{"formula": "low-density amorphous InGaZnO4 (5.24 g/cm³)", "case": "O atom (bonded to 2 In, 1 Ga and 1 Zn; 3.84 Å from the defect) at an O vacancy (charge +2; the missing O was bonded to 1 In, 1 Ga and 1 Zn; nearest metals Ga at 2.4 Å, In at 2.5 Å, Zn at 2.6 Å, Ga at 2.8 Å and Zn at 3.3 Å)", "xc": "HSE06 on r2SCAN geometries", "remark": "such values missed their lab check; a learned potential made the glass", "nuclear quadrupole coupling constant C_Q of ¹⁷O [MHz]": 3.37}
{"formula": "MgO", "sg": "Fm-3m", "case": "F on O's site next to Sc on Mg's site, charge +1, spin 1/2, about C2v symmetry, nucleus: O with 5 Mg at 2.10 to 2.17 Å and 1 Sc at 2.12 Å, 2.12 Å from the atom with the most spin, mean of 2 alike", "xc": "PBEsol on HSE06 geometries", "¹⁷O A_iso [MHz]": -12.6, "¹⁷O anisotropic HFCC A_aniso (A∥ = A_iso + 2A_aniso) [MHz]": -0.34, "¹⁷O quadrupole coupling constant [MHz]": 0.64, "local spin population from Voronoi analysis [electrons]": 0.003}
{"formula": "decomposition of surface-bound HCOOH to surface-bound CHOH and O on Ru(0001) with 2.9 coadsorbed CH2CHCH2 per nm²", "case": "periodic surface cell of 1.02 square nanometres", "xc": "RPBE//rev-vdW-DF2", "remark": "an adsorbed state may be short-lived", "reverse barrier referenced to the products adsorbed separately [eV]": 0.97}
{"formula": "hydroxylated monoclinic HfO2(-111), with 2.3 terminal OH and 2.3 bridging OH per nm²", "case": "Ta atom (in C6H19N3OTa; bonded to O and 3 N, and to 2 O of the surface) of the adsorbed product of the step O-Ta(NMe2)4* + H2O → O-Ta(NMe2)3(OH)* + HNMe2 (earlier: Ta(NMe2)5 binds at O-H and loses NMe2 as HNMe2), coverage 0.76 per nm²", "xc": "PBEsol ΔSCF on r2SCAN+rVV10 geometries", "remark": "not checked against measurements; the product may have lower forms; less sure for a transition metal in a compound", "core-level Ta 4f7/2 binding-energy shift relative to Ta bonded to 5 N in gaseous Ta(NMe2)5 [eV]": 1.17}
{"formula": "a 4-atom Mg cluster on bare rutile TiO2(110)", "case": "lowest form found, unreacted with the surface", "xc": "rev-vdW-DF2", "remark": "the same calculation in r2SCAN+rVV10 missed its lab check; depends on the slab's thickness", "energy per atom to break the cluster up completely into isolated adatoms on the surface [eV]": -0.21, "excess energy per atom relative to the bulk metal [eV]": -0.59, "Eb/n relative to isolated gas-phase atoms (positive = bound) [eV]": 1.96, "E_2 + E_2 − EN (adsorbed clusters, N the total number of atoms) [eV]": -1.02}
{"formula": "aqueous cleavage of the Sn-O bond of Sn(CH3)(OH)2-OSn(OH)2CH3 (a cluster model of a tin-oxo resist) by water", "case": "hydrolysis pathway, in pure water, 3 extra water molecules treated explicitly", "xc": "ωB97M-V/SMD//B3LYP-D4", "remark": "this method missed its lab check; includes the metal's uptake of water; the metal may hold too few waters; forms with a further bridge, which can be much lower, were left out", "ΔEel(separated reactants → reactant complex) [kJ mol⁻¹]": -78.6, "transition-state electronic energy for Sn–O bond cleavage relative to separated reactants [kJ mol⁻¹]": -57.8, "relative electronic energy of the product complex (separated reactants set to zero) [kJ mol⁻¹]": -65.6}
{"formula": "amorphous In-Ga mixed oxide with a molar In-to-Ga ratio of 3:1", "case": "Ga atom (bonded to 5 O at 1.88 to 1.99 Å), sample 8, generated by quenching, no defect introduced", "xc": "HSE06 on r2SCAN geometries", "remark": "such values missed their lab check; a learned potential made the glass; the sign means little, as η is near 1", "C_Q(⁷¹Ga) [MHz]": 14.5}
{"formula": "the aqueous cleavage of the Al-N bond of AlCl2(H2O)-NHAl(OH)2(H2O) (a cluster model of AlN) by H3PO4", "case": "3 further explicit waters, etchant at 1 mol/L, a path on which the metal first binds the new group", "xc": "ωB97M-V/C-PCM//B3LYP-D4", "remark": "this method missed its lab check; the metal has fewer neighbors than in many solids, so may react far more easily than its film; the metal may hold too few waters; ωB97M-V's barriers on metals are below measured ones; forms with a further bridge, which can be much lower, were left out", "overall free-energy barrier ΔG‡ (25 °C, largest climb from the reactants or any earlier minimum) [kJ mol⁻¹]": 65.6, "log₁₀(k_TST/s⁻¹) per bond (25 °C, [etchant] = 1 M)": 1.3}